Computed values

ωB97X-D3(BJ) run on gaseous MoCl5(thf)⁻, triplet, anion of: pentachloro(tetrahydrofuran)molybdenum finished: shortest center-to-ligand Mo-Cl distance = 2.267 angstrom, maximum Mo–Cl distance (central atom to ligand) = 2.393 angstrom, Mo–O separation = 2.194 angstrom, smallest angle subtended at molybdenum by two bonded chlorine atoms = 89 degrees, max. bond angle Cl-Mo-Cl = 175 degrees, Cl-Mo-O bond angle (min.) = 82 degrees